Calculated properties

[ωB97M-V/C-PCM//B3LYP-D4] conversion of HF + Sn(OH)₃(OGa(OH)₂(H₂O)) to GaF(OH)₂(H₂O) + Sn(OH)₄ in water, un-ionized molecules at 1 M in pure water, without explicit solvation (remark: checked against only a few measurements): Gibbs free energy of reaction at 25 °C = -36.1 kJ mol⁻¹
[DLPNO-CCSD(T)/CBS//B3LYP-D4 plus ωB97M-V/SMD solvation] solution-phase reaction HCl + Ga(OH)₂(AsH₂)(H₂O) → AsH₃ + GaCl(OH)₂(H₂O) (solvent: water), un-ionized molecules at 1 M in pure water, without explicit solvation (remark: checked against only a few measurements): Gibbs free energy of reaction at 25 °C = -65.4 kJ mol⁻¹
[ωB97M-V/SMD//B3LYP-D4] aqueous-phase process SiF₃(CH₃) + H₃PO₄ → CH₄ + SiF₃(OP(O)(OH)₂), un-ionized molecules at 1 M in pure water, without explicit solvation (remark: checked against only a few measurements): Gibbs free energy of reaction at 25 °C = -56.9 kJ mol⁻¹, electronic reaction energy = -62.4 kJ mol⁻¹
[ωB97M-V/C-PCM//B3LYP-D4] solution-phase reaction Si(OH)₃(NHBH₂) + HF → BH₂(NH₂) + SiF(OH)₃ (solvent: water), un-ionized molecules at 1 M in pure water, without explicit solvation (remark: ωB97M-V favors borates' fluorination far too much, to judge by measurements): Gibbs free energy of reaction at 25 °C = -93.2 kJ mol⁻¹
[ωB97M-V/SMD//B3LYP-D4] solution-phase reaction H₂O + GeH(OH)(GeH₃)₂ → GeH₄ + GeH(OH)₂(GeH₃) (solvent: water), un-ionized molecules at 1 M in pure water, without explicit solvation (remark: checked against only a few measurements): Gibbs free energy of reaction at 25 °C = -18.9 kJ mol⁻¹, electronic reaction energy = -0.6 kJ mol⁻¹
[DLPNO-CCSD(T)/CBS//B3LYP-D4 plus ωB97M-V/SMD solvation] aqueous reaction HOOCCOOH + Zn(OH)(OGa(OH)2(H2O))(H2O)2 → Zn(OH)(OC(O)(C(O)(OH)))(H2O)2 + Ga(OH)3(H2O), un-ionized molecules at 1 M in pure water, without explicit solvation (remark: checked against only a few measurements): Gibbs free energy of reaction at 25 °C = -5.3 kJ mol⁻¹
[PBE0-D3(BJ)/SMD//B3LYP-D4] solution-phase reaction Si(CH₃)₃(OSiH₃) + HCl → SiCl(CH₃)₃ + SiH₃(OH) (solvent: water), un-ionized molecules at 1 M in pure water, without explicit solvation (remark: checked against only a few measurements): Gibbs free energy of reaction at 25 °C = -11.5 kJ mol⁻¹
[ωB97M-V/SMD//B3LYP-D4] solution-phase reaction H₂O + SiH₂(OSiH₃)₂ → SiH₂(OH)(OSiH₃) + SiH₃(OH) (solvent: water), un-ionized molecules at 1 M in pure water, without explicit solvation (remark: checked against only a few measurements): Gibbs free energy of reaction at 25 °C = 3.7 kJ mol⁻¹, electronic reaction energy = 17.4 kJ mol⁻¹